First-principles data

strontium calcium bismuth selenide Sr<sub>2</sub>Ca<sub>2</sub>Bi<sub>2</sub>Se (I4/mmm, tetragonal) / r2SCAN+rVV10 / ratio of bulk modulus to shear modulus 1.58 / longitudinal wave speed c<sub>L</sub> 3.65 km s⁻¹ / speed of sound (transverse waves) 2.14 km s⁻¹ / average acoustic velocity 2.37 km s⁻¹ / Debye temperature 215 K / minimum lattice contribution to the thermal conductivity 0.41 W/m·K